Calculated properties

According to ωB97M-V//ωB97X-D3(BJ), the gas-phase dissociative electron attachment e⁻ + MnCl(CO)5 → Mn(CO)5 + Cl⁻ (remark: not checked against measurements) has a minimum energy thermochemically required for the reaction at 0 K of -0.19 eV.
At the ωB97M-V//ωB97X-D3(BJ) level, the gas-phase electron-impact dissociative ionization AlH2F + e⁻ → H⁺ + AlHF + 2e⁻ (remark: not checked against measurements) shows a minimum energy thermochemically required for the reaction at 0 K of 17.08 eV.
According to PBE0-D3(BJ)//ωB97X-D3(BJ), the gas-phase dissociative electron attachment e⁻ + CoCl(tmeda) → Co(tmeda) + Cl⁻ (tmeda: tetramethylethylenediamine) (remark: not checked against measurements; a ground state's spin is unsure) has a minimum energy thermochemically required for the reaction at 0 K of 1.53 eV.
According to B2GP-PLYP-D3(BJ)//ωB97X-D3(BJ), the gas-phase electron-impact dissociative ionization NH2I + e⁻ → I⁺ + NH2 + 2e⁻ (remark: not checked against measurements) has a minimum energy thermochemically required for the reaction at 0 K of 12.00 eV.
According to B2GP-PLYP-D3(BJ)//ωB97X-D3(BJ), the gas-phase electron-impact dissociative ionization TaO2I + e⁻ → I⁺ + TaO2 + 2e⁻ (remark: not checked against measurements; includes a large, rough spin-orbit shift) has a minimum energy thermochemically required for the reaction at 0 K of 13.56 eV.
At the PBE0-D3(BJ)//ωB97X-D3(BJ) level, the gas-phase dissociative electron attachment e⁻ + InCl3(NHMe2) → InCl3⁻ + HNMe2 (remark: not checked against measurements) shows a minimum energy thermochemically required for the reaction at 0 K of -0.97 eV.
According to ωB97M-V//ωB97X-D3(BJ), dissociative electron capture by gaseous SnH3I to give SnH3⁻ and atomic iodine (remark: not checked against measurements) has a minimum energy thermochemically required for the reaction at 0 K of 0.83 eV.
According to PBE0-D3(BJ)//ωB97X-D3(BJ), the gas-phase dissociative ionization e⁻ + GeF3(OH) → GeF3 + OH⁺ + 2 e⁻ (remark: not checked against measurements) has a minimum energy thermochemically required for the reaction at 0 K of 17.19 eV.
At the CCSD(T)//ωB97X-D3(BJ) level, the gas-phase electron-impact dissociative ionization TaOBr + e⁻ → Br⁺ + TaO + 2e⁻ (remark: not checked against measurements; a ground state's spin is unsure) shows a minimum energy thermochemically required for the reaction at 0 K of 15.19 eV.
At the r2SCAN-D4//ωB97X-D3(BJ) level, the gas-phase dissociative electron attachment e⁻ + Si(NEtMe)(OMe)3 → Si(OMe)3 + NEtMe⁻ (remark: not checked against measurements) shows a minimum energy thermochemically required for the reaction at 0 K of 3.47 eV.
According to PBE0-D3(BJ)//ωB97X-D3(BJ), the gas-phase dissociative electron attachment e⁻ + RuBr(CO)4 → Ru(CO)4 + Br⁻ (remark: not checked against measurements) has a minimum energy thermochemically required for the reaction at 0 K of -0.84 eV.
According to B2GP-PLYP-D3(BJ)//ωB97X-D3(BJ), the gas-phase dissociative electron attachment e⁻ + ZnEt(OH) → Zn(OH) + C2H5⁻ (remark: not checked against measurements) has a minimum energy thermochemically required for the reaction at 0 K of 3.26 eV.
According to PBE0-D3(BJ)//ωB97X-D3(BJ), the gas-phase ion-pair formation e⁻ + n-C3F7I → C2F5⁻ + CF2I⁺ + e⁻ (parent molecule: heptafluoro-1-iodopropane) (remark: not checked against measurements) has a minimum energy thermochemically required for the reaction at 0 K of 9.94 eV.
At the CCSD(T)//ωB97X-D3(BJ) level, the gas-phase electron-impact dissociative ionization CoCl2(OH) + e⁻ → OH⁺ + CoCl2 + 2e⁻ (remark: not checked against measurements; a large triples correction) shows a minimum energy thermochemically required for the reaction at 0 K of 14.95 eV.
According to B2GP-PLYP-D3(BJ)//ωB97X-D3(BJ), the gas-phase dissociative ionization e⁻ + SeH(SMe) → Se(SMe) + H⁺ + 2 e⁻ (remark: not checked against measurements) has a minimum energy thermochemically required for the reaction at 0 K of 16.24 eV.
At the CCSD(T)//ωB97X-D3(BJ) level, the gas-phase dissociative ionization e⁻ + Si(NMe2)(OEt) → Si(NMe2) + OEt⁺ (rearranged) + 2 e⁻ (remark: not checked against measurements) shows a minimum energy thermochemically required for the reaction at 0 K of 10.93 eV.
At the r2SCAN-D4//ωB97X-D3(BJ) level, the gas-phase dissociative ionization e⁻ + GaCl2(NHtBu) → GaCl2⁺ + NHtBu + 2 e⁻ (remark: not checked against measurements) shows a minimum energy thermochemically required for the reaction at 0 K of 11.48 eV.
At the ωB97M-V//ωB97X-D3(BJ) level, dissociative electron capture by gaseous AlH(NCO) to give Al(NCO)⁻ and atomic hydrogen (remark: not checked against measurements) shows a minimum energy thermochemically required for the reaction at 0 K of 1.32 eV.
At the ωB97M-V//ωB97X-D3(BJ) level, the gas-phase electron-impact dissociative ionization SiO(OH)2 + e⁻ → O⁺ + Si(OH)2 + 2e⁻ (remark: not checked against measurements) shows a minimum energy thermochemically required for the reaction at 0 K of 19.41 eV.
According to B2GP-PLYP-D3(BJ)//ωB97X-D3(BJ), the gas-phase dissociative ionization e⁻ + GeMe(NH2) → Ge(NH2) + CH3⁺ + 2 e⁻ (remark: not checked against measurements) has a minimum energy thermochemically required for the reaction at 0 K of 12.47 eV.
At the ωB97M-V//ωB97X-D3(BJ) level, the gas-phase ion-pair formation e⁻ + SO2Br → SOBr⁺ + O⁻ + e⁻ (remark: not checked against measurements) shows a minimum energy thermochemically required for the reaction at 0 K of 11.60 eV.
At the CCSD(T)//ωB97X-D3(BJ) level, dissociative electron attachment to gas-phase TaCl3(NH2) producing TaCl3⁻ and NH2 (remark: not checked against measurements; a ground state's spin is unsure) shows a minimum energy thermochemically required for the reaction at 0 K of 2.70 eV.
At the r2SCAN-D4//ωB97X-D3(BJ) level, the gas-phase dissociative electron attachment e⁻ + IrOCl → IrO⁻ + Cl (remark: not checked against measurements) shows a minimum energy thermochemically required for the reaction at 0 K of 2.10 eV.
According to r2SCAN-D4//ωB97X-D3(BJ), the gas-phase dissociative ionization e⁻ + InH(NMe3) → InH + NMe3⁺ + 2 e⁻ (remark: not checked against measurements) has a minimum energy thermochemically required for the reaction at 0 K of 8.04 eV.
According to ωB97M-V//ωB97X-D3(BJ), the electron-induced dipolar dissociation of gaseous AsO2I into O⁻ and AsOI⁺ (remark: not checked against measurements; unsure, as CCSD(T) disagrees) has a minimum energy thermochemically required for the reaction at 0 K of 10.83 eV.
At the PBE0-D3(BJ)//ωB97X-D3(BJ) level, the gas-phase dissociative electron attachment e⁻ + SeMeCl → SeCl + CH3⁻ (remark: not checked against measurements) shows a minimum energy thermochemically required for the reaction at 0 K of 2.65 eV.
At the B2GP-PLYP-D3(BJ)//ωB97X-D3(BJ) level, the gas-phase ion-pair formation e⁻ + TiCl(NMe2) → Ti(NMe2)⁺ + Cl⁻ + e⁻ (remark: not checked against measurements; an electronic state is unsure) shows a minimum energy thermochemically required for the reaction at 0 K of 7.55 eV.
According to ωB97M-V//ωB97X-D3(BJ), the gas-phase dipolar dissociation e⁻ + Pd(O2CH) → Pd⁺ + O2CH⁻ + e⁻ (remark: not checked against measurements) has a minimum energy thermochemically required for the reaction at 0 K of 7.68 eV.
At the CCSD(T)//ωB97X-D3(BJ) level, RuCl2(NH2)⁺ formation from gas-phase RuCl3(NH2) (e⁻ + RuCl3(NH2) → RuCl2(NH2)⁺ + Cl + 2e⁻) (remark: not checked against measurements; some of this molecule's thresholds have a large triples correction) shows a minimum energy thermochemically required for the reaction at 0 K of 11.26 eV.
According to B2GP-PLYP-D3(BJ)//ωB97X-D3(BJ), the electron-induced dipolar dissociation of gaseous ClNO into Cl⁻ and NO⁺ (remark: not checked against measurements) has a minimum energy thermochemically required for the reaction at 0 K of 7.30 eV.
According to ωB97M-V//ωB97X-D3(BJ), the gas-phase dissociative ionization e⁻ + MgH(NEtMe) → Mg(NEtMe)⁺ (rearranged) + H + 2 e⁻ (remark: not checked against measurements) has a minimum energy thermochemically required for the reaction at 0 K of 9.63 eV.
At the PBE0-D3(BJ)//ωB97X-D3(BJ) level, the gas-phase dissociative electron attachment e⁻ + 1-C4H8 → CH2CHCH2CH2 + H⁻ (parent molecule: 1-butene) (remark: not checked against measurements) shows a minimum energy thermochemically required for the reaction at 0 K of 3.56 eV.